Calculated properties

a-InGaZnO4 (6.9 OH/nm²), O atom (bonded to O and Ga of the surface) of adsorbed atomic O, surface concentration Γ = 0.86 nm⁻² by r2SCAN ΔSCF on r2SCAN+rVV10 geometries (remark: not checked against measurements; one small patch, and a learned potential made the glass; the surface is metastable, as it has a lower form; a bond of the surface opens; less sure, as electrons probably drifted into a level that the hole pulls down) => core-level O 1s binding-energy shift (relative to O bonded to 2 H in gaseous H2O) -3.61 eV, final-state (screening) part of the O 1s shift (relative to O bonded to 2 H in gaseous H2O) -3.76 eV